Calculated properties

formula & symmetry & method & mean distance from the Hg site to its 6 nearest neighbours [Å] \\
\hline
Hg$_{4}$SSe$_{2}$Te & P2/m, monoclinic & DFT-r2SCAN & 2.892 \\
Hg$_{2}$SeS & C2/m, monoclinic & DFT-r2SCAN & 2.971 \\